Within r2SCAN meta-GGA, an O atom (bonded to 2 In and 1 Zn; 2.80 Å from the defect) at interstitial H (charge -1; as a hydroxyl; nearest metals Ga at 2.2 Å, Zn at 2.4 Å, In at 2.7 Å, Ga at 2.8 Å and Zn at 2.9 Å) in reduced-density amorphous InGaZnO4 (ρ = 5.53 g cm⁻³) (remark: not checked against measurements; a learned potential made the glass; metals trap two of the electrons, and in HSE06 such forms are almost never as stable as charge +1; includes a lasting rearrangement of the glass; without the cell's charged background, about 0.2 eV higher per unit of positive charge; with the core hole its sign may differ) is found to have an initial-state O 1s binding-energy shift (relative to its element's mean in the defect-free film) of -0.44 eV and an initial-state O 1s binding-energy shift (relative to the same atom without the defect) of 0.05 eV.